crystal  space group  system  method  remark  result
interstitial Sn in amorphous HfO2  -  averaged over cells with only the lowest-energy site of each counted  r2SCAN+rVV10 on r2SCAN geometries  not checked against measurements; a learned potential made the glass; an electronic state is unsure  transition level above valence band (+2/+1) 3.08 eV; transition level above valence band (+1/0) 3.10 eV
GaAl3P4  P-43m  interstitial H, an ordered alloy  HSE06  a lower state may be missing  transition level above valence band (+1/-1) 1.36 eV; transition level below conduction band (+1/-1) 0.94 eV
monoclinic hafnium(IV) oxide  -  complex formed by a nitrogen substitutional on oxygen and a nitrogen substitutional on oxygen (N(O)–N(O)), on O bonded to 3 Hf at 2.08 Å on average and O bonded to 3 Hf at 2.08 Å on average, magnetization 1 μB per cell at charge +1 and 0 μB per cell at charge 0  DD-r2SCAN  it has rearranged away from the named sites; one charge is never the lowest (negative U)  transition level above valence band (+1/0) 3.46 eV; transition level below conduction band (+1/0) 3.12 eV
h-boron nitride  -  boron vacancy (V(B)), total magnetization (μB): 1 for q = -2, 0 for q = -3, metastable minimum for q = -2  r2SCAN  an unsure charge correction; this method missed its lab check  transition level above valence band (-2/-3) 3.84 eV; transition level below conduction band (-2/-3) 0.94 eV
selenium-for-sulfur substitution paired with a neighbouring sulfur vacancy within the same sulfur sublayer of free-standing 1L 2H-MoS2  -  -  HSE06  such values missed their lab check  transition level above valence band (+1/0) -0.17 eV; transition level below conduction band (+1/0) 2.39 eV; transition level relative to the vacuum level (+1/0) -6.54 eV; transition level above valence band (0/-1) 1.74 eV; transition level below conduction band (0/-1) 0.49 eV; transition level relative to the vacuum level (0/-1) -4.64 eV
interstitial Ni in amorphous Al2SiO5  -  averaged over cells with only the lowest-energy site of each counted  r2SCAN+rVV10 on r2SCAN geometries  not checked against measurements; a learned potential made the glass  transition level above valence band (+2/+1) 1.97 eV; transition level above valence band (+1/0) 3.14 eV; transition level above valence band (0/-1) 3.48 eV
extra La atom in ordinary-density amorphous SiO2 built by bond switching  -  averaged over cells with only the lowest-energy site of each counted  HSE06 on r2SCAN geometries  not checked against measurements; the glass is a bond-switching model  transition level above valence band (+3/+2) 3.14 eV; transition level above valence band (+2/+1) 3.27 eV; transition level above valence band (+1/0) 5.96 eV
wurtzite GaN  P63mc  interstitial Ta, net spin 1 μB at charge +4 and 0 μB at charge +3, in a metastable form at charge +4  HSE06  the same atoms are lower as another defect; an unsure charge correction  transition level above valence band (+4/+3) 0.73 eV; transition level below conduction band (+4/+3) 2.49 eV
diamond (carbon)  -  complex formed by substitutional silicon and substitutional aluminum (Si(C)–Al(C)), energetically preferred configuration in each charge state  r2SCAN  the pair may not be bound  transition level above valence band (+1/0) 2.18 eV; pressure coefficient of the transition level's height above the valence band (+1/0) 15 meV/GPa; pressure coefficient of the transition level's depth below the conduction band (+1/0) -10 meV/GPa
Ga3AlP4  P-43m  Ru on Al's site, an ordered alloy  r2SCAN with HSE06 band edges  less sure for a partly filled d or f shell  transition level above valence band (+1/0) 1.12 eV; transition level below conduction band (+1/0) 1.16 eV; transition level above valence band (0/-1) 1.48 eV; transition level below conduction band (0/-1) 0.81 eV
alpha-aluminum(III) oxide  R-3c  complex formed by a native oxygen interstitial and a hafnium substitutional on aluminum (O(i)–Hf(Al)), energetically preferred configuration in each charge state  HSE06  not checked against measurements  transition level above valence band (+1/-1) 3.42 eV; pressure coefficient of the transition level's height above the valence band (+1/-1) -3 meV/GPa; pressure coefficient of the transition level's depth below the conduction band (+1/-1) 55 meV/GPa
α-calcium difluoride  -  silver in an interstitial position (Ag(i))  HSE06  a lower state may be missing; the guest may have taken a host atom's site; less sure for a partly filled d or f shell; the host's gap may be too narrow; this method missed its lab check  transition level above valence band (+1/-1) 7.47 eV; transition level below conduction band (+1/-1) 1.97 eV
wurtzite BeO  P63mc  vacancy of O, net spin 0 μB at charge -2 and 1 μB at charge -3  HSE06  one charge is never the lowest (negative U)  transition level above valence band (-2/-3) 8.89 eV; transition level below conduction band (-2/-3) 0.67 eV
an extra Cr atom in hydrogenated amorphous silicon carbonitride (SiCN:H) with 39% H  -  mean over cells' lowest sites  HSE06 on r2SCAN geometries  not checked against measurements; the glass is a bond-switching model; inside a band  transition level above valence band (+3/+2) -0.62 eV
interstitial Au atom in amorphous hydrogenated silicon nitride, a-SiN:H, containing 20 at.% H  -  averaged over cells with only the lowest-energy site of each counted  PBEsol on r2SCAN geometries  not checked against measurements; the glass is a bond-switching model; the guest binds to a flaw of the glass in some cells; this method may prefer other sites  transition level above valence band (+1/-1) 1.89 eV
beta-Si3N4  P63/m  vacancy of N next to interstitial H, on the N site with 3 Si neighbours at a mean 1.74 Å, net spin 1 μB at charge -1 and 0 μB at charge -2, in a metastable form at charge -2  HSE06  one charge is never the lowest (negative U)  transition level above valence band (-1/-2) 3.96 eV; transition level below conduction band (-1/-2) 1.81 eV
monoclinic zirconium(IV) oxide  -  complex formed by a nitrogen substitutional on oxygen and a nitrogen substitutional on oxygen (N(O)–N(O)), energetically preferred configuration in each charge state  HSE06  the spin is unsure; its two charges lie on unlike sites or axes; not checked against measurements  transition level above valence band (+3/+2) 2.31 eV; pressure coefficient of the transition level's height above the valence band (+3/+2) -6 meV/GPa; pressure coefficient of the transition level's depth below the conduction band (+3/+2) 2 meV/GPa
rutile germanium(IV) oxide  P4_2/mnm  complex formed by a nitrogen substitutional on oxygen and a nitrogen substitutional on oxygen (N(O)–N(O)), energetically preferred configuration in each charge state  HSE06  its two charges lie on unlike sites or axes; not checked against measurements  transition level above valence band (+2/0) 1.45 eV; pressure coefficient of the transition level's height above the valence band (+2/0) -25 meV/GPa; pressure coefficient of the transition level's depth below the conduction band (+2/0) 78 meV/GPa
interstitial W in amorphous Al3O3N  -  averaged over cells with only the lowest-energy site of each counted  r2SCAN  not checked against measurements; a learned potential made the glass  transition level above valence band (+4/+3) 1.27 eV; transition level above valence band (+3/+1) 2.25 eV; transition level above valence band (+1/0) 2.73 eV
hafnon (hafnium(IV) silicate)  -  lead substitutional on silicon (Pb(Si))  G0W0@r2SCAN + r2SCAN relaxation energies  spin-orbit coupling matters here, and is left out; a charge may not be stable; the host's gap may be too narrow; not converged with the cell's size; not checked against measurements  transition level above valence band (0/-1) 4.59 eV; transition level above valence band (-1/-2) 4.55 eV
Al3InP4  P-43m  manganese substitutional on aluminum (Mn(Al)), alloy with ordered site occupancies  DD-RSH-CAM  less sure for a partly filled d or f shell; this method missed its lab check  transition level above valence band (+1/0) 0.22 eV; transition level below conduction band (+1/0) 2.33 eV; transition level above valence band (0/-1) 0.47 eV; transition level below conduction band (0/-1) 2.08 eV
interstitial Ni in amorphous Zr2Al2O7  -  averaged over cells with only the lowest-energy site of each counted  r2SCAN+rVV10 on r2SCAN geometries  not checked against measurements; a learned potential made the glass; charge or spin leaves the guest in some cells  transition level above valence band (+1/0) 3.26 eV; transition level above valence band (0/-1) 3.74 eV
zinc monoxide  -  lead substitutional on zinc (Pb(Zn)), energetically preferred configuration in each charge state  HSE06  not checked against measurements  transition level above valence band (+2/+1) 1.06 eV; pressure coefficient of the transition level's height above the valence band (+2/+1) -8 meV/GPa; pressure coefficient of the transition level's depth below the conduction band (+2/+1) 25 meV/GPa
elemental silicon  -  bismuth–vacancy pair (E center) (V(Si)–Bi(Si)), energetically preferred configuration in each charge state  DD-r2SCAN  the spin is unsure  transition level above valence band (0/-1) 0.78 eV; pressure coefficient of the transition level's height above the valence band (0/-1) -22 meV/GPa; pressure coefficient of the transition level's depth below the conduction band (0/-1) 5 meV/GPa
quartz (silicon(IV) oxide)  P3_221  complex formed by a hafnium substitutional on silicon and a carbon substitutional on silicon (Hf(Si)–C(Si)), energetically preferred configuration in each charge state  DD-r2SCAN  not checked against measurements  transition level above valence band (+1/0) 2.89 eV; pressure coefficient of the transition level's height above the valence band (+1/0) -113 meV/GPa; pressure coefficient of the transition level's depth below the conduction band (+1/0) 242 meV/GPa
α-molybdenum(IV) telluride  -  cerium substitutional on molybdenum (Ce(Mo))  HSE06  less sure for a partly filled d or f shell; not checked against measurements  transition level above valence band (0/-1) 0.28 eV; transition level below conduction band (0/-1) 0.93 eV; transition level above valence band (-1/-2) 0.63 eV; transition level below conduction band (-1/-2) 0.58 eV
magnesium monoxide  -  gold substitutional on magnesium (Au(Mg)), total spin moment of 1 μB in the 0 charge state and 0 μB in the -1 charge state  r2SCAN  this method missed its lab check  transition level above valence band (0/-1) 2.77 eV; transition level below conduction band (0/-1) 2.92 eV
AlInP2  P-4m2  ruthenium in an interstitial position (Ru(i))  DD-RSH-CAM  a lower state may be missing; less sure for a partly filled d or f shell; this method missed its lab check  transition level above valence band (+2/+1) 0.53 eV; transition level below conduction band (+2/+1) 1.84 eV; transition level above valence band (+1/0) 1.01 eV; transition level below conduction band (+1/0) 1.36 eV
Sn_i in a-SiOCN:H (11% H)  -  averaged over cells with only the lowest-energy site of each counted  DD-PBE0 on r2SCAN geometries  not checked against measurements; the glass is a bond-switching model  transition level above valence band (+2/+1) 2.85 eV; transition level above valence band (+1/0) 2.96 eV
rutile titanium(IV) oxide  P4_2/mnm  iron substitutional on titanium (Fe(Ti)), total spin moment of 4 μB in the +2 charge state and 3 μB in the +1 charge state  HISS  one charge is never the lowest (negative U); the spin is unsure; depends on the cell's size; the host itself traps this carrier about as well; this method missed its lab check  transition level above valence band (+2/+1) 0.86 eV; transition level below conduction band (+2/+1) 3.30 eV
As2Se3  C2/m  vanadium (V, which isn't a vacancy) on As's site, on the 4i site with 6 Se neighbours at a mean 2.68 Å  DD-RSH-CAM  less sure for a partly filled d or f shell; this method missed its lab check  transition level above valence band (0/-1) 0.57 eV; transition level below conduction band (0/-1) 0.37 eV
one Ag atom inserted into a silicon-rich a-SiN:H network containing 13% hydrogen  -  averaged over cells with only the lowest-energy site of each counted  PBEsol on r2SCAN geometries  not checked against measurements; the glass is a bond-switching model; an electronic state is unsure; charge or spin leaves the guest in some cells; inside a band  transition level above valence band (+2/+1) -0.55 eV